Crystal & Space group & Theory & Mean atomic volume [Å3/atom] \\
\hline
MnP-type molybdenum monoarsenide & - & optB88-vdW & 16.9 \\
Hf2ZrSnSe3S5 & P1 & r2SCAN+rVV10 & 24.4 \\